DFT results

formula; symmetry; system; theory; remark; result
tetragonal LaSc5Al4(101) surface; P4/mmm, tetragonal; 13.2 Å film; r2SCAN; -; density of states N(E) averaged over approximately EF ± 0.2 eV 0.817 states/eV per atom
hexagonal WPt3(0001) surface; P6_3/mmc, hexagonal; 9.2 Å film; LDA; doubtful: it includes the strain energy of another functional's geometry; surface formation energy 2.5 J/m2
Fe3CoSi4; R3; -; HSE06; -; "density of states N(E) averaged over approximately EF ± 0.4 eV 0.198 states/eV per atom; spin polarisation of the electronic states near the Fermi level 29.04 %; maximum local spin moment 1.796 Bohr magnetons"
tetragonal cadmium silicon arsenide (CdSiAs2); P-4m2, tetragonal; B_Si center, 1 in 8; SevenNet-0 (machine-learned potential); -; ΔE_sub 0.7 eV
cubic CaYAgAl; F-43m, cubic; neutral v_Y center, 32-atom cell; r2SCAN; -; density of states N(E) averaged over approximately EF ± 0.4 eV 0.573 states/eV per atom
strontium metatantalate (SrTa2O6); -; (010)-oriented slab, about 8 Å thick (on the ordered crystal's own axes), with V for the outermost Ta; optPBE-vdW; -; valence band maximum below the vacuum level 6.7 eV
IrCo4Ni2; R3m; -; MACE-MPA-0 (machine-learned potential); -; average volume per atom 12 Å³/atom
Pd3In; Pm-3m; Mn substituting for In, 1 in 8; HSE06; -; "density of states N(E) averaged over approximately EF ± 0.4 eV 0.539 states/eV per atom; spin polarisation of the electronic states near the Fermi level -1.43 %; net magnetic moment of the simulation cell (spin only) 4.492 Bohr magnetons; maximum local spin moment 4.467 Bohr magnetons"